First-principles data

When a surface Ti atom (bonded to 5 O, and to Cl of the adsorbate; 0.8 Å below the adsorbate-free surface's top heavy atom) beside intact adsorbed Si2Cl6 on pristine (101) facet of anatase TiO2 (coverage 0.86 per nm²) is calculated with PBEsol ΔSCF on r2SCAN+rVV10 geometries (remark: its lab check passed, but had no case like this; at best metastable, as a reacted form is lower; less sure for a transition metal in a compound), the Ti 2p3/2 chemical shift referenced to the substrate's own Ti 2p3/2 line is -0.14 eV. When a surface Ti atom (bonded to 3 N, and to O of the adsorbate; 0.7 Å above the adsorbate-free surface's top heavy atom) beside intact adsorbed OH on TiN(111) with a complete NH monolayer at the would-be N positions (coverage 1.08 per nm²) is calculated with RPBE ΔSCF on r2SCAN+rVV10 geometries (remark: its lab check passed, but had no case like this; an idealized termination; a bond of the surface opens), the Ti 2p3/2 chemical shift referenced to the substrate's own Ti 2p3/2 line is 0.92 eV. We ran PBEsol ΔSCF on r2SCAN+rVV10 geometries on a surface Ti atom (bonded to 8 Si, and to O of the adsorbate; level with the adsorbate-free surface's top heavy atom; one of 2 alike) beside intact adsorbed SO2 on bare C54-phase TiSi2(001) (coverage 0.64 per nm²) (remark: its lab check passed, but had no case like this; the thin slab distorts; the surface is metastable, as it has a lower form; at best metastable, as a reacted form is lower) and found that its Ti 2p3/2 chemical shift referenced to the substrate's own Ti 2p3/2 line is 0.51 eV.